Simulation summary

* Mg3Pt12Ag (P4/mmm), neutral Pt vacancy (VPt) (site 3 of 5), 32-atom cell: HISS electronic DOS in a window of about ±0.4 eV centered on the Fermi energy 0.565 states/eV per atom
* NaInGe (F-43m), neutral In vacancy (VIn), 24-atom cell: r2SCAN meta-GGA electronic DOS in a window of about ±0.4 eV centered on the Fermi energy 0.260 states/eV per atom
* WMnFeAl (F-43m), neutral Al vacancy (VAl), 32-atom cell: r2SCAN meta-GGA electronic DOS in a window of about ±0.4 eV centered on the Fermi energy 0.411 states/eV per atom, spin polarization P close to the Fermi level -54.51 %, net μ_spin per cell 3.028 μB, maximum local spin moment 0.913 μB
* Mo12Rh3Pb (Fm-3): r2SCAN meta-GGA electronic DOS in a window of about ±0.4 eV centered on the Fermi energy 0.905 states/eV per atom, Mo3Rh–Mo3Pb mixing energy (Pm-3n endmembers as reference) 1.505 meV atom⁻¹
* Ba2Mg17 (R-3m), Ca at the Ba position (CaBa), 1 in 4: r2SCAN meta-GGA electronic DOS in a window of about ±0.4 eV centered on the Fermi energy 0.481 states/eV per atom
* Co2AlSi2 (P-3m1): rVV10 electronic DOS in a window of about ±0.4 eV centered on the Fermi energy 0.351 states/eV per atom
* CrPd9Au2 (P4/mmm), Ag substituting for Au, 1 in 4: r2SCAN meta-GGA (remark: not the ground state) electronic DOS in a window of about ±0.4 eV centered on the Fermi energy 1.107 states/eV per atom, spin polarization P close to the Fermi level 19.56 %, net μ_spin per cell 7.053 μB, maximum local spin moment 3.309 μB
* ZrTiTa2N4 (Pmm2), Pb at the Ti position (PbTi), 1 in 4: r2SCAN+SOC electronic DOS in a window of about ±0.4 eV centered on the Fermi energy 0.352 states/eV per atom
* Ta2NbIr (P42/mmc), neutral Ir vacancy, 32-atom cell: OFR2 electronic DOS in a window of about ±0.4 eV centered on the Fermi energy 0.737 states/eV per atom
* Lu4B3C4 (P2/m), N at the C position (NC) (site 2 of 2), 1 in 16: HSE06 hybrid DFT (remark: doubtful: the cells may differ in a second way, such as a distortion that only some of them made, so their differences needn't come from the stated change) electronic DOS in a window of about ±0.4 eV centered on the Fermi energy 0.147 states/eV per atom
* TaMnCo2 (Fm-3m), Mo at the Mn position (MoMn), 1 in 8: r2SCAN+rVV10 electronic DOS in a window of about ±0.4 eV centered on the Fermi energy 0.438 states/eV per atom, spin polarization P close to the Fermi level 69.70 %, net μ_spin per cell 46.6 μB, maximum local spin moment 3.684 μB
* CaCu4Si3 (P4/mmm), neutral Cu vacancy (VCu), 32-atom cell: DFT-LDA electronic DOS in a window of about ±0.4 eV centered on the Fermi energy 0.379 states/eV per atom
* Hf2NbSb (P4/mmm), Ta at the Nb position (TaNb), 12.5% Ta: r2SCAN+SOC electronic DOS in a window of about ±0.4 eV centered on the Fermi energy 0.625 states/eV per atom
* Sr5Ag2In (Fmmm): r2SCAN meta-GGA electronic DOS in a window of about ±0.4 eV centered on the Fermi energy 0.731 states/eV per atom
* MoPd9Ag2 (P4/mmm), Mg at the Ag position (MgAg), 1 in 4: OFR2 electronic DOS in a window of about ±0.4 eV centered on the Fermi energy 0.943 states/eV per atom
* ordered Hf0.5Ti1.5C (P-3m1), neutral Ti vacancy (VTi), 36-atom cell: HSE06 hybrid DFT electronic DOS in a window of about ±0.4 eV centered on the Fermi energy 0.471 states/eV per atom